At the HSEsol level, CsPbI2Br in Pnma, No. 62 shows a calculated least direct gap of 2.25 eV. According to HSE06+D3, colquiriite-type LiSAF has a calculated least direct gap of 9.90 eV. In experiments on it, the optical gap is 10.4 eV (optical absorption edge).